Simulation summary

Formula	System	Method	Remark	Result
amorphous HfO2 with 6.7 OH per nm²	reaction O-H* + Hf(NMe2)4 → O-Hf(NMe2)3* + HNMe2 (Hf(NMe2)4 = tetrakis(dimethylamido)hafnium) at a full inhibitor layer of pinacolborane (bound by HBpin + H* → BC6H12O2* + H2; 3.3 per nm²), 1.19 nm² cell, gas at 10 Pa	transition-state theory on rev-vdW-DF2//r²SCAN+rVV10	not checked against measurements; from a constrained structure, not a true saddle; one patch of a glass that a learned potential made; with estimated vibrations	log10 of the rate constant of the reaction from the adsorbed state in s⁻¹ (250 °C) -56.2
bare TiN(100)	reaction [C6H6N]* + GaMe3 → Me* + [C6H6N]GaMe2 (GaMe3 = trimethylgallium) at a full inhibitor layer of aniline (bound by aniline → C6H6N* + ½ H2; 4.5 per nm²), less one molecule per cell,, 1.78 nm² cell, gas at 10 Pa	transition-state theory on optB88-vdW//r²SCAN+rVV10	not checked against measurements; with estimated vibrations	log10 of the net rate per site in s⁻¹, ignoring competing reactions (150 °C) -12.0; log10 of the net rate per site in s⁻¹, ignoring competing reactions (250 °C) -8.7; log10 of the net rate per site in s⁻¹, ignoring competing reactions (350 °C) -6.4